First-principles data

- sodium tetrafluoroantimonate (P2₁/c, #14): r²SCAN and r²SCAN+rVV10 static permittivity 6.7
- MgS₂Zn (Cm, #8): r²SCAN elastic constant (C44) 23.6 GPa, elastic constant (C55) 28.2 GPa, elastic constant (C66) 23.4 GPa, elastic constant (C15) 6.3 GPa, elastic constant (C25) -3.6 GPa, elastic constant (C35) -2.1 GPa